{"formula": "C3 Si2 Ti1", "sg": "I-4m2, No. 119", "xc": "PW91", "calculated largest E_g near the Fermi energy [eV]": 0.875, "calculated E_LUMO − E_HOMO [eV]": 0.875}
{"formula": "Al1 As1 In2 Sb2", "sg": "Cm, No. 8", "xc": "WC", "calculated largest E_g near the Fermi energy [eV]": 0.210, "calculated E_LUMO − E_HOMO [eV]": 0.210}